crystal, space group, case, functional, remark, CQ(¹¹⁵In) [MHz], site spin magnetisation (Voronoi-cell integration) [electrons]
cubic In2O3, -, "N atom occupying an O lattice site adjacent to a N atom occupying an O lattice site (NO–NO), charge +3, spin 1/2, about C1 symmetry, nucleus: In with 5 O at 2.09 to 2.18 Å, 3.58 Å from the atom with the most spin", DD-PBE0 on HSE06 geometries, -, 317, 0.004
GaInO4Zn, #10, "Sb atom occupying a Ga lattice site (SbGa), Ga and Zn ordered in rows, charge +1, spin 1/2, about Cs symmetry, nucleus: In with 6 O at 2.15 to 2.27 Å, 3.78 Å from the atom with the most spin", r2SCAN on HSE06 geometries, this charge is never the stable one, 200, 0.004